DFT results

| formula | system | functional | remark | IR intensity per cell with the field normal to the surface [km/mol] |
|---|---|---|---|---|
| alpha-cristobalite SiO2 (101) surface carrying 4.9 × 10¹⁴ single silanols/cm² | band of the bend of OH bonded to Si (the higher in wavenumber of 2 such; one mode per cell) at the reacting site after the step Zn-O-H* + Hf(NMe2)4 → Zn-O-Hf(NMe2)3* + HNMe2 (earlier: ZnMe2 binds at O-H and loses Me as CH4, then H2O replaces the grafted group's Me with OH, releasing CH4), 1.6 nm² surface cell | GGA-PBEsol | not checked against measurements; the product may have lower forms | 26 |